DFT results

| formula | space group | theory | lowest optical phonon frequency at Γ (imaginary shown as negative) [1/cm] |
|---|---|---|---|
| CsKS | P4<sub>2</sub>/mmc | GAM | 49.83 |